When a neutral vacancy on the Pb sublattice in Sr3PbTe4 in Pmmm (vs. pure elements, 32 atoms/cell) is calculated with MACE-MPA-0 (machine-learned potential), the formation enthalpy is 1.66 eV.